{"formula": "Cu2MgSnSe4", "sg": "I-42m", "xc": "the study of doping limits (r2SCAN, against HSE06's band edges)", "p-type doping limit relative to the valence band maximum [eV]": 0.20, "n-type pinning energy below the CBM [eV]": 0.25}
{"formula": "Ca5CdO6", "sg": "C2/m", "xc": "the study of doping limits (r2SCAN, against HSE06's band edges)", "p-type doping limit relative to the valence band maximum [eV]": 0.22, "n-type pinning energy below the CBM [eV]": 1.07}
{"formula": "CaB2C4", "sg": "Amm2, #38", "xc": "the study of doping limits (r2SCAN+rVV10, against HSE06's band edges)", "p-type doping limit relative to the valence band maximum [eV]": 0.28, "n-type pinning energy below the CBM [eV]": -1.56}
{"formula": "Pr3BiO4Br4", "sg": "P4mm", "xc": "the study of doping limits (r2SCAN+rVV10, against HSE06's band edges)", "p-type doping limit relative to the valence band maximum [eV]": 0.25, "n-type pinning energy below the CBM [eV]": 1.04}